When a Si dangling bond (backed by three O) with added H near the interface of SiO2 on Si(110) (4.3 Å into the amorphous SiO2 from interface 2) is calculated with r2SCAN (remark: one site in one model; this method missed its lab check), the Si-H bond length (charge state 0) is 1.462 Å, the harmonic Si-H stretch wavenumber (charge state 0) is 2335 cm-1, the anharmonic Si-H stretch wavenumber (charge state 0) is 2272 cm-1, the harmonic Si-D stretch wavenumber (charge state 0) is 1680 cm-1 and the anharmonic Si-D stretch wavenumber (charge state 0) is 1647 cm-1.

When a Si dangling bond with three O neighbors and an added H atom near the polar 4H-SiC/SiO2 interface (4.6 Å into the amorphous SiO2 from interface 1, the Si face, (0001), of 4H-SiC against SiO2) is calculated with r2SCAN (remark: one site in one model; this method missed its lab check), the Si-H bond length (charge state 0) is 1.459 Å, the harmonic Si-H stretch wavenumber (charge state 0) is 2346 cm-1, the anharmonic Si-H stretch wavenumber (charge state 0) is 2280 cm-1, the harmonic Si-D stretch wavenumber (charge state 0) is 1688 cm-1 and the anharmonic Si-D stretch wavenumber (charge state 0) is 1654 cm-1.